Li<sub>2</sub>Ti<sub>6</sub>O<sub>13</sub> in C2/m, #12, In atom occupying a Ti lattice site (site 2 of 3), 1 in 12
functional: r²SCAN
net spin moment of the cell: 1 μB
largest spin moment on one atom: 0.647 μB

Ga<sub>2</sub>Al<sub>4</sub>N<sub>3</sub>P<sub>3</sub> in P3m1, #156, neutral vacancy on the Ga sublattice (3-fold site), 48-atom cell
functional: PBEsol+D3(BJ)
remark: doubtful: the moment doesn't fit the electron count, so bands are partly filled on this k-mesh
net spin moment of the cell: 1.83 μB
largest spin moment on one atom: 0.400 μB

orthorhombic MgGeN<sub>2</sub>, Co atom occupying a Ge lattice site, 1 in 8
functional: LDA
net spin moment of the cell: 5 μB
largest spin moment on one atom: 2.837 μB

AuAgC<sub>4</sub>N<sub>4</sub> in P2/c, #13, Se atom occupying a N lattice site (site 2 of 2), 1 in 16
functional: AM05
net spin moment of the cell: 1 μB
largest spin moment on one atom: 0.220 μB

β-Mg<sub>2</sub>SiO<sub>4</sub>, Mn atom occupying a Mg lattice site (site 1 of 3), 1 in 8
functional: PBEsol+SOC
net spin moment of the cell: 4.999 μB
largest spin moment on one atom: 4.414 μB
largest orbital moment on one atom, in size: 0.000 μB

K<sub>4</sub>HClBr<sub>2</sub> in P2/m, #10, Se atom occupying a Cl lattice site, 1 in 4
functional: AM05
net spin moment of the cell: 0.999 μB

Li<sub>4</sub>Ca<sub>3</sub>Si<sub>2</sub>N<sub>6</sub> in C2/m, #12, neutral vacancy on the N sublattice (4-fold site), 30-atom cell
functional: r²SCAN+D3(BJ)
net spin moment of the cell: 1 μB
largest spin moment on one atom: 0.067 μB

CsIrS2 in P63/mmc, Sb substituting for S, 1 in 16
functional: r²SCAN
remark: doubtful: the moment doesn't fit the electron count, so bands are partly filled on this k-mesh
net spin moment of the cell: 0.778 μB
largest spin moment on one atom: 0.109 μB

YInO3 in P63cm, W substituting for In, 1 in 6
functional: r²SCAN
net spin moment of the cell: 1 μB
largest spin moment on one atom: 0.452 μB

MgZn2Se2Te in P21, neutral H interstitial, 24-atom cell
functional: PBEsol
remark: doubtful
net spin moment of the cell: 0.344 μB
largest spin moment on one atom: 0.037 μB

Cu2MnGeS4 in Pmn21, neutral Ge-on-Mn antisite, 32-atom cell
functional: PBEsol
net spin moment of the cell: 15 μB
largest spin moment on one atom: 4.003 μB

hexagonal perovskite Ba<sub>5</sub>Ta<sub>4</sub>O<sub>15</sub>, Ge atom occupying an O lattice site (site 3 of 3), 1 in 15
functional: r²SCAN+rVV10
remark: doubtful: the moment doesn't fit the electron count, so bands are partly filled on this k-mesh
net spin moment of the cell: 1.5 μB
largest spin moment on one atom: 0.445 μB

Na<sub>2</sub>MnSnSe<sub>4</sub> in P-4, #81, neutral Na-on-Mn antisite defect, 32-atom cell
functional: PBEsol
net spin moment of the cell: 4 μB
largest spin moment on one atom: 4.050 μB

ordered In<sub>0.25</sub>Al<sub>0.75</sub>N in P2<sub>1</sub>, #4, Si atom occupying a N lattice site (site 1 of 4), 1 in 16
functional: PBEsol
net spin moment of the cell: 1 μB
largest spin moment on one atom: 0.263 μB

In<sub>2</sub>CuMnS<sub>4</sub> in I-42m, #121, neutral vacancy on the S sublattice, 32-atom cell
functional: HISS
net spin moment of the cell: 18 μB
largest spin moment on one atom: 4.488 μB

BiAlO<sub>3</sub> in P4mm, #99, Hg atom occupying an Al lattice site, 1 in 8
functional: r²SCAN
remark: doubtful: the moment doesn't fit the electron count, so bands are partly filled on this k-mesh
net spin moment of the cell: 0.627 μB
largest spin moment on one atom: 0.059 μB

FrAg<sub>3</sub>S<sub>2</sub> in P-3m1, #164, Cl atom occupying a S lattice site, 1 in 12
functional: r²SCAN
net spin moment of the cell: 1 μB
largest spin moment on one atom: 0.163 μB

ScIn<sub>4</sub>GaN<sub>6</sub> in P3, #143, neutral vacancy on the In sublattice (site 1 of 2), 36-atom cell
functional: PBEsol
net spin moment of the cell: 3 μB
largest spin moment on one atom: 0.559 μB

Ca<sub>2</sub>RuAg<sub>3</sub>O<sub>6</sub> in C2/m, #12, Hg atom occupying an Ag lattice site (3-fold site), 1 in 9
functional: r²SCAN+D3(BJ)
remark: not the ground state
net spin moment of the cell: 8 μB
largest spin moment on one atom: 1.739 μB

L12 FePd<sub>3</sub>, Au atom occupying a Pd lattice site, 1 in 24
functional: r²SCAN
remark: doubtful
net spin moment of the cell: 35.23 μB

ScGa<sub>3</sub>Al<sub>3</sub>N<sub>7</sub> in Cm, #8, neutral vacancy on the N sublattice (site 5 of 7), 42-atom cell
functional: r²SCAN
net spin moment of the cell: 1 μB
largest spin moment on one atom: 0.104 μB

Sr2CdAs2 in Cmc21, neutral As vacancy (8-fold site), 30-atom cell
functional: TASK
net spin moment of the cell: 0.994 μB
largest spin moment on one atom: 0.112 μB

HfZr<sub>4</sub>Zn<sub>3</sub> in P4/mmm, #123, vanadium atom occupying a Zr lattice site (next to 4 Hf, 4 Zn and 4 Zr), 1 in 16
functional: PBEsol
remark: doubtful
net spin moment of the cell: 1.254 μB
largest spin moment on one atom: 1.087 μB

Ba<sub>2</sub>Ca<sub>2</sub>PBiO in I4mm, #107, neutral Ca self-interstitial, 35-atom cell
functional: r²SCAN+D3(BJ)-ATM
remark: doubtful: the moment doesn't fit the electron count, so bands are partly filled on this k-mesh
net spin moment of the cell: 1.5 μB
largest spin moment on one atom: 0.113 μB

Rb<sub>4</sub>AuBr<sub>3</sub> in Cmmm, #65, neutral Br self-interstitial, 32-atom cell
functional: r²SCAN
net spin moment of the cell: 1 μB
largest spin moment on one atom: 0.182 μB

InAl<sub>3</sub>PAs<sub>3</sub> in Pm, #6, neutral vacancy on the As sublattice (site 1 of 6), 32-atom cell
functional: rMS-RPBEl
remark: doubtful
net spin moment of the cell: 0.187 μB
largest spin moment on one atom: 0.027 μB

WO3 in P-421m, Bi substituting for W, 25% Bi
functional: HSE06
remark: doubtful
net spin moment of the cell: 1 μB

CsMnTe<sub>2</sub> in P-1, #2, neutral vacancy on the Te sublattice (3-fold site), 32-atom cell
functional: N12
remark: doubtful: the moment doesn't fit the electron count, so bands are partly filled on this k-mesh
net spin moment of the cell: 1.401 μB
largest spin moment on one atom: 3.897 μB

MgNiF<sub>5</sub> in C2/c, #15, neutral O interstitial, 28-atom cell
functional: r²SCAN
remark: not the ground state
net spin moment of the cell: 4 μB
largest spin moment on one atom: 0.928 μB

Li4WO5 in P-1, Co substituting for Li (site 2 of 5), 1 in 16
functional: PBEsol+SOC
net spin moment of the cell: 2.004 μB
largest spin moment on one atom: 2.046 μB
largest orbital moment on one atom, in size: 0.120 μB

ZnGeO3 in Pnma, Cu substituting for Ge, 1 in 8
functional: vdW-DF-cx
net spin moment of the cell: 1 μB
largest spin moment on one atom: 0.380 μB

CrSnO<sub>4</sub> in I-4m2, #119, neutral vacancy on the Sn sublattice, 30-atom cell
functional: HSEsol
net spin moment of the cell: 6 μB
largest spin moment on one atom: 2.042 μB